Simulation summary

compound	space group	case	functional	remark	surface energy [J/m²]
Br₄Cl₂GeHf	P1	(110) face	DFT-r2SCAN	-	0.1
Cs₂IrNaPd₃Te₆	R3̄m	(0001) face	r2SCAN+rVV10	may be polar	0.4
AgHgPd₂	I4/mmm	(301) face	DFT-PBEsol	-	1.4
LaSeS	Pnma	(221) surface	DFT-r2SCAN	-	0.6